{"formula": "gas-phase dissociation SiH(NEt2)2 → Si(NEt2)2 + H", "xc": "B2GP-PLYP-D3(BJ)//ωB97X-D3(BJ)", "remark": "not checked against measurements", "bond dissociation energy at 0 K [eV]": 1.87}
{"formula": "5-layer stack of MoS2 in AbA BcB AbA BcB CbC stacking", "case": "sites labeled bottom to top, uppercase for anions and lowercase for cations", "xc": "DFT (LDA)", "remark": "not checked against measurements", "lattice constant (fixed at the lone layer's) [Å]": 3.120, "electrostatic potential step (vacuum above minus below) [mV]": -83.8, "out-of-plane 2D polarization (positive upward) [pC/m]": -0.742}
{"formula": "amorphous WO3 with 4.1 × 10¹⁴ OH/cm² (model of W native oxide)", "case": "reaction [C4H10O3P]* + Ru(tmm)(CO)3 → [C4H10O3P]Ru(tmm)(CO)2* + CO (Ru(tmm)(CO)3 = tricarbonyl(trimethylenemethane)ruthenium) at a full inhibitor layer of butylphosphonic acid (bound by BuPO3H2 + OH* → PC4H10O3* + H2O; 1.4 per nm²), less one molecule per cell,, surface cell area 1.46 nm²", "xc": "r²SCAN+rVV10", "remark": "not checked against measurements; one patch of a glass that a learned potential made", "reaction energy (from the separated reactants to the adsorbed products) [eV]": 1.12, "reaction energy (from the separated reactants to the separated products) [eV]": 1.36}
{"formula": "gas-phase reaction ZnEt2(SMe2) → ZnEt2 + Me2S", "xc": "ωB97M(2)//PBE0-D3(BJ)", "remark": "not checked against measurements", "bond dissociation enthalpy at 298 K [kJ/mol]": 28.8}
{"formula": "beta-Si3N4", "sg": "P63/m", "case": "Ge on Si's site, charge -1, spin 1/2, about Cs symmetry, nucleus: Si with 4 N at 1.71 to 1.74 Å, 5.88 Å from the atom with the most spin, mean of 2 alike", "xc": "r²SCAN on HSE06 geometries", "remark": "this charge is never the stable one; the isotropic part lacks core polarization", "isotropic ²⁹Si hyperfine coupling a [MHz]": -16.5, "axial ²⁹Si hyperfine coupling b (A∥ = a + 2b) [MHz]": -0.82}
{"formula": "gaseous WCl5(OMe2)", "case": "name: pentachloro(dimethyl ether)tungsten", "xc": "binary-encounter-Bethe (BEB) theory on Hartree-Fock orbitals with an ωB97M-V threshold", "remark": "not checked against measurements; its ionization threshold is unsure; Hartree-Fock's electronic state may differ from DFT's", "electron-impact ionization rate coefficient (Maxwellian electrons, kT = 2 eV) [m³/s]": 4.2e-16, "electron-impact ionization rate coefficient (Maxwellian electrons, kT = 3 eV) [m³/s]": 3.9e-15, "electron-impact ionization rate coefficient (Maxwellian electrons, kT = 5 eV) [m³/s]": 2.9e-14, "electron-impact ionization rate coefficient (Maxwellian electrons, kT = 10 eV) [m³/s]": 1.7e-13}
{"formula": "a-InGaZnO (In:Ga:Zn = 5:1:6)", "case": "In atom (bonded to 5 O; 3.11 Å from the defect) at interstitial H (charge -1; as a hydroxyl; nearest metals In at 2.6 Å, In at 2.7 Å, In at 2.7 Å, Zn at 2.8 Å and Ga at 2.9 Å)", "xc": "LAK on r²SCAN geometries", "remark": "such values missed their lab check, which had only other elements; a learned potential made the glass; metals trap two of the electrons, and in HSE06 such forms are almost never as stable as charge +1; includes a lasting rearrangement of the glass", "quadrupole coupling C_Q of ¹¹⁵In [MHz]": -119}
{"formula": "clean m-HfO2(-111)", "case": "Cl atom (in Cl4Si2; bonded to Si; one of 2 alike) of reacted Si2Cl6 (split into Cl4Si2 (on Hf and O) and 2 × Cl (on Hf)), at a coverage of 0.76/nm²", "xc": "PBEsol ΔSCF on r²SCAN+rVV10 geometries", "remark": "not checked against measurements; other products may be lower", "core-level Cl 2p3/2 binding-energy shift (relative to Cl bonded to Si in gaseous Si2Cl6) [eV]": -0.91}
{"formula": "SiH4 adsorbed on the clean NiSi(010) surface, indexed in the Pnma setting with b shortest", "case": "non-dissociative adsorption, θ = 0.89 nm⁻²", "xc": "r²SCAN+rVV10", "remark": "the thin slab distorts; the surface is metastable, as it has a lower form; at best metastable, as a reacted form is lower in r2SCAN+rVV10", "deformation energy of the surface [eV]": 0.39, "deformation energy of the adsorbate [eV]": 1.25, "interaction energy of the deformed adsorbate and surface [eV]": -2.59, "nonlocal dispersion term of the adsorption energy [eV]": -0.23, "zero-point energy change on adsorption [eV]": 0.04, "highest harmonic wavenumber of the adsorbate [cm-1]": 2211}
{"formula": "cubic In2O3", "case": "Be-for-In substitution, on In bonded to 6 O at 2.19 Å on average, magnetization 2 μB per cell at charge +1 and 1 μB per cell at charge 0", "xc": "DFT-HSE06", "remark": "the same atoms are lower as another defect; such values missed their lab check", "effective phonon energy (charge +1, along the +1/0 configuration coordinate) [meV]": 27, "relaxation energy (charge 0, from the geometry of charge +1) [eV]": 1.11, "Huang Rhys factor (charge 0, from the geometry of charge +1)": 32, "effective phonon energy (charge 0, along the +1/0 configuration coordinate) [meV]": 31}
{"formula": "amorphous Ga-Zn oxide (Ga:Zn = 2:1)", "case": "Ga atom (bonded to 5 O; 3.71 Å from the defect) at interstitial H (charge -1; as H on metal; nearest metals Ga at 1.6 Å, Zn at 1.8 Å, Ga at 2.9 Å, Ga at 3.2 Å and Zn at 3.2 Å)", "xc": "LAK on r²SCAN geometries", "remark": "such values missed their lab check; a learned potential made the glass; usually not the lowest form at this charge; includes a lasting rearrangement of the glass", "quadrupole coupling C_Q of ⁷¹Ga [MHz]": -13.6}
{"formula": "one H substituting for O in amorphous In-Ga-Zn oxide (In:Ga:Zn = 1:3:6)", "xc": "DFT-HSE06", "remark": "a learned potential made the glass; not checked against measurements; the RPA puts such levels lower in energy; some of its traps are shallow in r2SCAN, and may ionise in a larger cell", "standard deviation over sites of the transition level (+1/-1) [eV]": 0.19, "standard deviation over sites of the transition level (+1/-1, after any downhill hop at each charge) [eV]": 0.16}
{"formula": "interstitial La in a-SiN:H with 20 at.% H", "case": "defect charge +2, EF at mid-gap, mean over cells (lowest-energy site in each)", "xc": "r²SCAN+rVV10 on r²SCAN geometries", "remark": "not checked against measurements; the glass is a bond-switching model; charge or spin leaves the guest in some cells; the guest binds to a flaw of the glass in some cells", "solution energy (against bulk La) [eV]": -1.33, "solution energy (against a free La atom) [eV]": -5.54}
{"formula": "diamond cubic Si", "case": "C-Ga pair (C_Si–Ga_Si), charge -1, C3v symmetry, local vibrational mode: the highest of 2, 2-fold degenerate", "xc": "DFT-r2SCAN", "isotope shift of the harmonic wavenumber (¹³C in place of ¹²C at the defect's C) [cm-1]": -20.4}
{"formula": "clean (110) surface of tungsten", "case": "reaction Ru(tmm)(CO)3 → C7H5O3Ru* + H* (by C-H scission; Ru(tmm)(CO)3 = tricarbonyl(trimethylenemethane)ruthenium) at a full inhibitor layer of ethanol (bound by EtOH → C2H5O* + ½ H2; 6.7 per nm²), surface cell area 1.48 nm²", "xc": "r²SCAN+rVV10", "remark": "the inhibitors move aside, over an unknown barrier", "reacting C-H distance at the transition state [Å]": 1.66, "reacting H-W distance at the transition state [Å]": 1.77, "reacting C-W distance at the transition state [Å]": 2.43}
{"formula": "pseudomorphic Au on W(100)", "xc": "rev-vdW-DF2", "remark": "the same calculation in r2SCAN+rVV10 missed its lab check on wetting", "energy per atom to add monolayer 1 from the unstrained bulk metal (negative if it wets) [eV]": -0.93, "energy per atom to add monolayer 2 from the unstrained bulk metal [eV]": -0.05, "energy per atom to add monolayer 3 from the unstrained bulk metal [eV]": 0.03, "change in surface energy from the first monolayer, against the bulk metal [J/m²]": -1.48, "binding energy per atom of the first monolayer against free atoms (positive if bound) [eV]": 4.30, "energy per atom to bury the first monolayer under the substrate's top layer [eV]": 2.77}